Calculated properties

r2SCAN with independent particles and r2SCAN's gap gives AgLaOTe (space group P4/nmm) an ion-clamped dielectric constant within the independent-particle approximation (IPA) of 7.86 and a polarization anisotropy of the absorption onset of 0.59 eV.
r2SCAN with independent particles and HSE06's gap gives SrHgO2 (space group R-3m) an ion-clamped dielectric constant within the independent-particle approximation (IPA) of 3.66, an Abbe number Vd of 23.9, a polarization anisotropy of the absorption onset of 0.10 eV, a theoretical maximum solar cell efficiency for a film 500 nm thick of 0.0 % and an α(589 nm) of 0.00 per μm.